DFT results

an isolated pair of neutral H and Se atoms (lowest electronic state found, relative to the separate atoms) was studied in scalar-relativistic PBE0 (remark: not checked against measurements), where its interaction energy (0.6 Å apart) equals 47.32 eV, its interaction energy (0.7 Å apart) equals 27.05 eV, its interaction energy (0.8 Å apart) equals 14.58 eV, its interaction energy (0.9 Å apart) equals 6.925 eV, its interaction energy (1 Å apart) equals 2.265 eV and its interaction energy (1.1 Å apart) equals -0.510 eV.
Within transition-state theory with Eckart tunneling on ωB97M-V//ωB97X-D3(BJ), the gas-phase reaction WCl5 + cyclo[OSiH2OSiH2] → W(OSiH2OSiH2Cl)Cl4 (second reactant: a molecular model of a siloxane ring of two Si; surface modeled: silica) (remark: not checked against measurements; overstated, as the saddle lies below the reactants; strong spin-orbit coupling is left out) is found to have a log10 of the reaction probability per collision (100 °C, high-pressure limit) of 0.0, a log10 of the reaction probability per collision (200 °C, high-pressure limit) of -0.1, a log10 of the reaction probability per collision (300 °C, high-pressure limit) of -0.4 and a log10 of the reaction probability per collision (400 °C, high-pressure limit) of -0.9.
The reaction Mo(MeCp)(CO)2(NO) → Mo(MeCp)(CO)(NO)* + CO (Mo(MeCp)(CO)2(NO) = dicarbonyl(methylcyclopentadienyl)(nitrosyl)molybdenum) at a full inhibitor layer of (dimethylamino)trimethylsilane (bound by SiMe3(NMe2) + H* → SiC3H9* + C2H7N; 2.7 per nm²), less one molecule per cell, on amorphous Al2O3 with 7.2 OH per 100 Å² of surface (supercell area 1.11 nm², p_gas = 10 Pa) was studied in transition-state theory on optB88-vdW//r2SCAN+rVV10 (remark: not checked against measurements; from a constrained structure, not a true saddle; one patch of a glass that a learned potential made; the slab has a lower form; the true top may be higher; with estimated vibrations), where its Arrhenius activation energy of the reaction from the adsorbed state (250 °C) equals 0.78 eV, its log10 of the rate constant of the reaction from the adsorbed state in s⁻¹ (250 °C) equals 5.6, its log10 of the reverse rate constant in s⁻¹ (250 °C) equals 5.7 and its log10 of the reaction probability per collision (250 °C) equals -4.6.
Within transition-state theory on RPBE with r2SCAN+rVV10's prefactor, a single Cu adatom on Ir(111) under 1.5% of biaxial tension (remark: not checked against measurements; only a scale, as the barrier is under 3 kT) is found to have a rate per path of hopping in the easiest direction (400 °C) of 2.1e+11 s⁻¹.
Within r2SCAN, a Zn atom (neighbours O at 1.90, 1.93 and 1.96 Å; H at 1.73 Å; nearest metal In at 3.04 Å; 1.73 Å from the defect) at interstitial H (charge -1; as H on metal; nearest metals Zn at 1.7 Å, In at 1.8 Å, In at 2.8 Å, Ga at 3.3 Å and Zn at 3.5 Å) in melt-quenched amorphous InGaZnO4 (quench rate 3 K/ps) (remark: such values missed their lab check; a learned potential made the glass; usually not the lowest form at this charge; the sign means little, as η is near 1) is found to have a quadrupole coupling C_Q of ⁶⁷Zn of 22.5 MHz and a field-gradient asymmetry η of 0.88.
The initial uptake of bis(cyclopentadienyl)dihydridomolybdenum after the inhibitor aniline (100 Pa; a layer with a one-molecule gap in each cell wherever it stays) on bare TiN(100) vs. amorphous Al2O3 (7.2 OH nm⁻²) (precursor gas at 10 Pa) was studied in transition-state theory on rev-vdW-DF2//r2SCAN+rVV10 (no better than guessing on published processes) (remark: this method missed its lab check on sticking probabilities; first steps on ideal surfaces, not a film's selectivity; one patch of a glass that a learned potential made; the slab has a lower form; this approach missed its lab check on selectivity; uptake on TiN(100) is rough), where its log10 of the uptake rate on TiN(100) over that on Al2O3 (150 °C) equals -31.2, its log10 of the uptake rate on TiN(100) over that on Al2O3 (250 °C) equals -25.2 and its log10 of the uptake rate on TiN(100) over that on Al2O3 (350 °C) equals -21.2.
Si/θ-TaN(0001) (single adatom, clean Ta-terminated surface) was studied in transition-state theory on r2SCAN+rVV10 with rev-vdW-DF2's prefactor (remark: this method missed its lab check on barriers; the slab's magnetism may be an artefact), where its rate per path of hopping in the easiest direction (25 °C) equals 2.3e+07 s⁻¹, its rate per path of hopping in the easiest direction (100 °C) equals 2.7e+08 s⁻¹, its rate per path of hopping in the easiest direction (250 °C) equals 4.5e+09 s⁻¹ and its rate per path of hopping in the easiest direction (400 °C) equals 2.2e+10 s⁻¹.
Within r2SCAN, amorphous gallium zinc oxide (1:1 Ga:Zn) with one O replaced by N (O site with Ga–O = 1.89 Å and Zn–O = 1.94, 1.97, 2.05 Å before defect formation) (remark: a learned potential made the glass; not checked against measurements, and a related check on crystals missed; a single hole may be bound too weakly; one site in one model) is found to have an effective correlation energy U of 0.23 eV.
The reaction Si3H8(g) → SiH(SiH3)2* + H* (dissociative adsorption) at the two atoms of the upper terrace's last dimer (bare Si and bare Si) on clean, stepped (001) surface of silicon (2×1, SB steps, rebonded edge) (4.73 nm² surface cell) was studied in r2SCAN+rVV10 (remark: not checked against measurements; the steps were kept buckled, though a level form with spins is lower in some methods), where its adsorption energy before reaction (negative if bound) equals -0.87 eV and its reaction energy (from the separated reactants to the product) equals -2.47 eV.
An O atom (neighbours Ga at 1.80 Å (which has 4 O), Ga at 1.87 Å (4 O), Ga at 1.93 Å (4 O); 2.11 Å from the defect) at an O vacancy holding one H (charge -1; as H on metal; the missing O was bonded to 3 Ga; nearest metals Ga at 1.6 Å, Ga at 1.9 Å, Ga at 2.4 Å, Ga at 3.2 Å and Ga at 3.5 Å) in Ga2O3 in the amorphous phase was studied in HSE06 on r2SCAN geometries (remark: such values missed their lab check; a learned potential made the glass; metals trap two of the electrons, and in HSE06 such forms are almost never as stable as charge +1), where its quadrupole coupling C_Q of ¹⁷O equals 4.62 MHz and its field-gradient asymmetry η equals 0.26.
Diffusion of interstitial ruthenium in Ta4N3 (I4/mmm, no. 139) (ordered phase of the alloy) was studied in r2SCAN, where its Bader charge of Ru (at the transition state) equals -1.41 e, its magnetic moment of Ru (at the transition state) equals 0.0 μB, its relaxation volume (at the transition state) equals 22.5 Å³, its shortest Ru-Ta distance (at the transition state) equals 2.32 Å and its shortest Ru-N distance (at the transition state) equals 2.86 Å.
Within PBEsol on r2SCAN geometries, platinum diffusion by exchange with a vacancy in molybdenum disilicide (I4/mmm, no. 139) (replacing molybdenum, with a molybdenum-site vacancy as its partner) (remark: not checked against measurements; an upper bound; activation energies built on it missed their lab check) is found to have a migration barrier (within the (001) plane) of 6.14 eV, a upper bound on the migration barrier (in all three dimensions) of 7.08 eV and a top of the highest hop in which the guest moves (above the lowest guest-vacancy pair) of 4.84 eV.
The (B_Ga + Vac_Ga) complex in wurtzite gallium nitride (net spin moment: 3 μB for charge 0, 2 μB for charge -1, metastable defect configuration for charge -1) was studied in r2SCAN (remark: the spin is unsure; such values missed their lab check), where its relaxation energy (charge 0, from the geometry of charge -1) equals 0.37 eV, its Huang Rhys factor (charge 0, from the geometry of charge -1) equals 9.2, its effective phonon energy (charge 0, along the 0/-1 configuration coordinate) equals 30 meV, its relaxation energy (charge -1, from the geometry of charge 0) equals 0.34 eV, its Huang Rhys factor (charge -1, from the geometry of charge 0) equals 7.2 and its effective phonon energy (charge -1, along the 0/-1 configuration coordinate) equals 35 meV.
Boron interstitial at a coherent twin boundary (CTB) lying on (112) in niobium (Im-3m, no. 229) (with an in-plane translation away from the ideal structure) was studied in PBEsol on r2SCAN geometries (remark: not checked against measurements; may be too low, as whole planes slid; may not be converged with the cell's size), where its segregation energy (on the lowest site in the fault, negative if bound) equals -0.267 eV.
Zn and Sn co-doped wurtzite GaN (12.5% and 12.5% of cation sites, respectively) (fully relaxed Ga36Zn6Sn6N48 supercell, one special quasi-random structure) was studied in LDA (remark: not checked against measurements), where its lattice constant a equals 3.202 Å and its lattice constant c equals 5.208 Å.
Ru(chd)(CO)3 adsorbed on Al-terminated RuAl(100) precovered with 4.3 C2H5 per nm² (1.61 nm² cell, chd: 1,3-cyclohexadiene) was studied in r2SCAN+rVV10//rev-vdW-DF2 (remark: the same calculation in rev-vdW-DF2 missed its lab check on clean surfaces), where its adsorption energy (negative if bound) equals -0.82 eV and its change in adsorption energy from the clean surface (positive if weaker) equals 0.36 eV.